Simulation summary

ωB97M-V/SMD//B3LYP-D4 gives the aqueous hydrolysis of the Si-N bond of Si(OSiH<sub>3</sub>)<sub>3</sub>-NHSiH<sub>3</sub> (SiON cluster model) assisted by NH<sub>3</sub> (microsolvated by 3 extra waters, 1 mol/L etchant, associative route) (remark: this method missed its lab check) a ΔE(IM3, adduct) relative to separated reactants of -52.0 kJ mol⁻¹, a TS4 electronic energy relative to infinitely separated reactants (Si-N bond scission) of -45.1 kJ mol⁻¹ and an electronic energy change from the isolated reactants to the product complex of -83.2 kJ mol⁻¹.

rev-vdW-DF2 gives an ordered monolayer of the thiol C11H22S (R-SH → RS* + H*, R = undec-10-enyl, H* on a surface anion) on uncovered (110) surface of SnO<sub>2</sub> with the rutile structure (coverage 3.11 molecules nm⁻², 2 per surface cell) (remark: sensitive to the slab's thickness) a n(gauche) for the tail bonds of 0 per cell, a mean number of adsorbate–substrate bonds of 1 per molecule and an average S–Sn bond length (molecule–surface) of 2.51 Å.

ωB97X-D3(BJ) gives the product complex of the gas-phase protolysis Cu(iPr-amd) + H2O2 → Cu(OOH) + HiPr-amd (singlet; HiPr-amd: N,N'-diisopropylacetamidine, iPr-amd: N,N'-diisopropylacetamidinate) a distance between the Cu and N atoms whose bond is broken in the reaction of 1.91 Å, a Mayer bond order of the Cu–N bond broken in the reaction of 0.60, a distance between the H and O atoms whose bond is broken in the reaction of 5.61 Å, a Mayer bond order of the H–O bond broken in the reaction of 0.00, a Cu–O separation for the bond created by the reaction of 1.84 Å and a Mayer bond order for the copper–oxygen bond established in the course of the reaction of 0.84.

PBEsol on HSE06 geometries predicts that a Si–Ti defect pair (Si<sub>Al</sub>–Ti<sub>Al</sub>) in AlN (charge -1, spin 3/2, about C1 symmetry, nucleus: Ti with 4 N at 2.07 to 2.24 Å, part of the defect and with the most spin) (remark: transition-metal guests' couplings missed their lab check; much of the isotropic part may be the PAW potential's error; the orbital term is left out, and may be large) has a ⁴⁷Ti isotropic hyperfine coupling constant of 6.38 MHz.